Task: estimate the rev-vdW-DF2 on r2SCAN+rVV10 geometries result for one CO2 molecule in Si₄₀O₄₀N₁₈C₁₀H₁₄ model of amorphous SiOCN with 11 at.% hydrogen (remark: not checked against measurements; the glass is a bond-switching model; for the intact gas, which may also react with the glass).
Answer: solution energy at the lowest site (from the free gas, negative if bound, median over 5 cells) -0.46 eV

Task: estimate the harmonic transition-state theory on RPBE//rev-vdW-DF2 result for surface decomposition of CH₂OH* to CHOH* + H* on the Si termination of TaSi₂(101̄2) (remark: the surface itself rearranges).
Answer: log10 of the backward rate constant in s⁻¹ (300 °C, per site at unit coverages) 9.0

Task: estimate the scalar-relativistic PBE0 result for a single gas-phase pair of neutral P and I atoms (lowest state identified, atoms colliding head-on, vs. initial relative kinetic energy) (remark: not checked against measurements).
Answer: distance of closest approach (at 1000 eV) 0.573 Å and distance of closest approach (at 3000 eV) 0.3843 Å

Task: estimate the HSE06 hybrid DFT result for interstitial Mn in diamond-cubic Ge in Fd-3m (net spin 5 μB at charge +2 and 4 μB at charge +1) (remark: such energies were too low in their lab check).
Answer: vertical emission energy if radiative (electron capture at charge +2) 0.25 eV, vertical photoionization energy (electron release from charge +1) 0.40 eV, vertical emission energy if radiative (hole capture at charge +1) 0.39 eV and vertical photoionization energy (hole release from charge +2) 0.54 eV

Task: estimate the rev-vdW-DF2 result for SiI₂OC(CH₃)(CHC(CH₃)(O))_ad → SiIOC(CH₃)(CHC(CH₃)(O))_ad + I_ad on RuSi(110) (CsCl prototype, Ru/Si termination) (remark: not checked against measurements).
Answer: reaction energy (each species adsorbed separately) -0.10 eV

Task: estimate the PW6B95-D3(BJ)//ωB97X-D3(BJ) result for the reactant-side complex (WCl₅ + Si(NH₂)₄ → W(NH₂)Cl₄ + SiCl(NH₂)₃, gas phase) (doublet; second reactant: a molecular model of an amino group; surface modeled: silicon nitride) (remark: not checked against measurements; strong spin-orbit coupling is left out).
Answer: enthalpy at 298 K relative to the separated reactants -126.1 kJ/mol

Task: estimate the r2SCAN meta-GGA result for an O atom (bonded to 2 In and 1 Ga; 2.89 Å from the defect) (the lower in coupling of 2 such) at an O vacancy holding one H (charge -1; as H on metal; the missing O was bonded to 1 In and 2 Ga; nearest metals Ga at 1.8 Å, In at 2.0 Å, Ga at 2.7 Å, Ga at 3.0 Å and Ga at 3.5 Å) in amorphous indium gallium oxide with an atomic In:Ga ratio of 3:1 (remark: such values missed their lab check; a learned potential made the glass; it may ionize in a larger cell; metals trap two of the electrons, and in HSE06 such forms are almost never as stable as charge +1).
Answer: quadrupole coupling C_Q of ¹⁷O -5.11 MHz and field-gradient asymmetry η 0.51

Q: What does ωB97M-V/C-PCM//B3LYP-D4 give for the reaction in water in which HO₂⁻ oxidizes the Si-H bond of Si(GeH₃)₂(SiH₃)-H (a molecular model of SiGe) (3 additional explicit water molecules, 1 M etchant, stepwise oxidation) (remark: this method missed its lab check; the change with temperature is unreliable; probably too high, as this functional overestimates saddles with a long O-O bond)?
A: The log10 of the Eyring rate per bond in s⁻¹ (80 °C, 1 mol/L of etchant) is -1.7.

Q: What does rev-vdW-DF2//r2SCAN+rVV10 give for the reaction H(g) → H(surface) on initially unpassivated, dimerized silicon (100) in the buckled p(2×2) structure, after adsorbing 10.2 hydrogen atoms per nm² (1.18 nm^2 surface supercell) (remark: r2SCAN+rVV10 missed its lab check on metals; a rebuilt layer, which a real surface needn't reach)?
A: The mean reaction energy (from zero up to this coverage) is -3.09 eV.

Task: estimate the optB88-vdW on rev-vdW-DF2 geometries result for an ordered monolayer of the phosphonic acid C18H39O3P (R-PO(OH)2 → RPO3H* + H*, R = octadecyl, H* on a surface anion) on bare m-ZrO₂(1̄11) surface (remark: this kind of calculation missed its lab check; at one density or more, a proton has passed between the heads, so the equation gives their average form; at one density or more, protons moved, so the layer isn't quite the equation's product).
Answer: packing density with the lowest energy per molecule (out of 2.25 and 4.51) 2.25 molecules/nm²

Q: What does r2SCAN meta-GGA give for an In atom (bonded to 4 O; 3.35 Å from the defect) at interstitial H (charge -1; as H on metal; nearest metals In at 1.7 Å, Ga at 2.9 Å, In at 3.0 Å, In at 3.4 Å and In at 3.4 Å) in a-InGaZnO (In:Ga:Zn = 3:1:2) (remark: such values missed their lab check, which had only other elements; a learned potential made the glass; usually not the lowest form at this charge; the sign means little, as η is near 1)?
A: The quadrupole coupling C_Q of ¹¹⁵In is -275 MHz and the field-gradient asymmetry η is 0.94.

Task: estimate the r2SCAN meta-GGA result for silicon-doped HfO₂, orthorhombic, space group Pbcn (No. 60), 6.25% cation-site doping (on a (111) polar-phase template at +1% epitaxial strain, in its own energetically favored orientation, one Hf₃₀Si₂O₆₄ quasirandom configuration) (remark: not checked against measurements).
Answer: shortest edge of the pseudocubic cell 4.949 Å, middle edge of the pseudocubic cell 5.127 Å and longest edge of the pseudocubic cell 5.537 Å